Computed values

| Formula | Symmetry | Case | Theory | Remark | Result |
|---|---|---|---|---|---|
| α-Al2O3 | R-3c | Hf on Al's site next to N on O's site, charge +1, spin 1/2, about C1 symmetry, nucleus: O with 4 Al at 1.86 to 1.98 Å, 2.66 Å from the atom with the most spin | DD-PBE0 on HSE06 geometries | - | Fermi contact hyperfine coupling a_iso of ¹⁷O -3.75 MHz; axial component of the ¹⁷O hyperfine tensor, (A∥ − A_iso)/2 -3.30 MHz; ¹⁷O CQ 2.54 MHz; Voronoi spin population of the atom 0.016 electrons |
| tetragonal SrTiO3 | - | Pd dopant on a Ti site, charge -1, spin 1/2, about C1 symmetry, nucleus: O with 1 Ti at 1.89 Å, 1 Pd at 2.00 Å and 4 Sr at 2.63 to 2.89 Å, 2.0 Å from the atom with the most spin | r2SCAN on HSE06 geometries | some of the distortion may be the host's own; in a test radical the isotropic part was over 25% off the all-electron value | Fermi contact hyperfine coupling a_iso of ¹⁷O -17.4 MHz; axial component of the ¹⁷O hyperfine tensor, (A∥ − A_iso)/2 -2.53 MHz |
| cubic Y2O3 | Ia-3, cubic | pair made of a Si dopant on an Y site and a N dopant on an O site, charge +3, spin 1/2, on the Y site with 6 O at a mean 2.28 Å, about C1 symmetry, nucleus: O with 1 Si at 1.66 Å and 3 Y at 2.35 to 2.59 Å, 2.61 Å from the atom with the most spin | PBEsol on HSE06 geometries | - | Fermi contact hyperfine coupling a_iso of ¹⁷O -4.32 MHz; axial component of the ¹⁷O hyperfine tensor, (A∥ − A_iso)/2 -3.77 MHz; ¹⁷O CQ -2.87 MHz; Voronoi spin population of the atom 0.023 electrons |
| monoclinic HfO2 | - | pair made of a Zr dopant on a Hf site and a W dopant on a Hf site, charge +1, spin 1/2, about C1 symmetry, nucleus: O with 1 W at 2.09 Å and 3 Hf at 2.19 to 2.31 Å, 2.09 Å from the atom with the most spin | PBEsol on HSE06 geometries | - | Fermi contact hyperfine coupling a_iso of ¹⁷O 1.27 MHz; axial component of the ¹⁷O hyperfine tensor, (A∥ − A_iso)/2 -5.71 MHz; ¹⁷O CQ -2.48 MHz; Voronoi spin population of the atom 0.046 electrons |
| rutile GeO2 | - | pair made of a Si dopant on a Ge site and an As dopant on a Ge site, charge 0, spin 1/2, about C2v symmetry, nucleus: O with 3 Ge at 1.88 to 1.90 Å, 4.34 Å from the atom with the most spin, mean of 2 alike | HSE06 | this charge is never the stable one | Fermi contact hyperfine coupling a_iso of ¹⁷O -19.3 MHz; axial component of the ¹⁷O hyperfine tensor, (A∥ − A_iso)/2 -1.30 MHz; ¹⁷O CQ 8.02 MHz; nuclear quadrupole coupling asymmetry η 0.08; Voronoi spin population of the atom 0.009 electrons; atomic s spin population ρs (PAW sphere) 0.002 electrons |
| ZnO | - | Cr dopant on a Zn site, charge +1, spin 3/2, about Cs symmetry, nucleus: O with 1 Cr at 1.88 Å and 3 Zn at 2.03 to 2.05 Å, 1.88 Å from the atom with the most spin | PBEsol on HSE06 geometries | - | Fermi contact hyperfine coupling a_iso of ¹⁷O 0.24 MHz; axial component of the ¹⁷O hyperfine tensor, (A∥ − A_iso)/2 2.98 MHz; ¹⁷O CQ -1.59 MHz; Voronoi spin population of the atom 0.031 electrons |
| zircon-type ZrSiO4 | - | pair made of a vacancy on the O sublattice and a La dopant on a Zr site, charge +2, spin 1/2, about C1 symmetry, nucleus: O with 1 Si at 1.65 Å and 2 Zr at 2.19 to 2.29 Å, 2.29 Å from the atom with the most spin | r2SCAN on HSE06 geometries | the defect's images may have set the spin's place; in a test radical the isotropic part was over 25% off the all-electron value | Fermi contact hyperfine coupling a_iso of ¹⁷O -58.7 MHz; axial component of the ¹⁷O hyperfine tensor, (A∥ − A_iso)/2 -49.7 MHz |
| monoclinic ZrO2 | - | pair made of a vacancy on the O sublattice and a Sr dopant on a Zr site, charge +1, spin 1/2, on the O site with 3 Zr at a mean 2.09 Å, about C1 symmetry, nucleus: O with 3 Zr at 2.04 to 2.11 Å, 2.7 Å from the atom with the most spin | HSE06 | this charge is never the stable one | Fermi contact hyperfine coupling a_iso of ¹⁷O -4.19 MHz; axial component of the ¹⁷O hyperfine tensor, (A∥ − A_iso)/2 -3.68 MHz; ¹⁷O CQ -0.79 MHz; nuclear quadrupole coupling asymmetry η 0.86; Voronoi spin population of the atom 0.019 electrons; atomic s spin population ρs (PAW sphere) 0.001 electrons |